Calculated properties

| Compound | Symmetry | System | Method | Remark | E_form (EF at midgap) [eV] |
|---|---|---|---|---|---|
| C7H10Al3FNO12P3 | P-1, triclinic | C-site vacancy, site 2i at 0.08 0.24 0.3, in equilibrium with the phases into which the crystal would decompose | r2SCAN+rVV10 with HSE06 band edges | further charges may be stable | 0.43 |
| Sr3As4 | Fdd2 | N on As's site, site 16b at 0.09 0.33 0.48, in the growth that favours it most | r2SCAN+rVV10 with HSE06 band edges | - | 2.41 |